Calculated properties

DFT (r2SCAN) gives the boron–vacancy complex (B_Si–V_O) in alpha-quartz silica [P3221] (charge +1, atom: O with 3 Si at 1.77 to 1.82 Å, 1.8 Å from the defect) a ground-state Bader charge of O of -1.66 e and a defect-induced change in the Bader charge on oxygen of -0.04 e.